Q: What does SOGGA give for tetragonal Au2 Cd1 Zn1 (P4/mmm, #123)?
A: The lowest optical phonon at the zone centre (negative if imaginary) is 65.52 cm⁻¹.

Task: estimate the GGA-PBEsol result for tetragonal Ba2 O6 Sn1 Zr1 (I4/m, #87) (remark: doubtful).
Answer: lowest optical phonon at the zone centre (negative if imaginary) 30.61 cm⁻¹, thermal expansion coefficient across the c axis at 300 K 8.857 10⁻⁶/K and thermal expansion coefficient along the c axis at 300 K 5.944 10⁻⁶/K